Computed values

Rh3P2 [P-4m2]
functional: DFT-r2SCAN
bulk modulus B_0: 222 GPa

C13H7Cl3O3 [P-1]
functional: r2SCAN+rVV10
bulk modulus B_0: 13 GPa

Fe3NiSi [P213]
functional: DFT-r2SCAN
bulk modulus B_0: 186 GPa

C11H12N2O [P21]
functional: r2SCAN+rVV10
bulk modulus B_0: 13 GPa

Ti5VC4 [C2/m]
functional: DFT-r2SCAN
bulk modulus B_0: 190 GPa

Ba2ZnNbO6 [Fm-3m]
functional: DFT-r2SCAN
bulk modulus B_0: 126 GPa

La2Pd2SiAs [P-6m2]
functional: DFT-r2SCAN
bulk modulus B_0: 98 GPa

PdAl4Ge [I41/amd]
functional: DFT-r2SCAN
bulk modulus B_0: 96 GPa

CaMg2Rh2 [P4/mbm]
functional: DFT-r2SCAN
bulk modulus B_0: 85 GPa

ScNi2Si3 [I4/mmm]
functional: DFT-r2SCAN
bulk modulus B_0: 151 GPa

LaBiO3 [R-3]
functional: DFT-r2SCAN
bulk modulus B_0: 54 GPa

AgCu3In4Te8 [P1]
functional: r2SCAN+rVV10
bulk modulus B_0: 50 GPa